Calculated properties

We ran DFT (PBEsol) on PdCs2TeO6 in P-3m1 and found that its lowest optical-branch frequency at the BZ center (negative for an imaginary mode) is 30.07 1/cm, its one-third of the trace of the high-frequency dielectric tensor is 3.819, its direction-averaged n(0) is 1.954 and its birefringence (ne − no) is 0.652. When the (100) PtIrYSi2 surface in P4/nmm (8.2 Å film) is calculated with hybrid DFT (HSE06), the density of electronic states g(E) within roughly 0.2 eV on either side of the Fermi level is 0.415 states/eV per atom.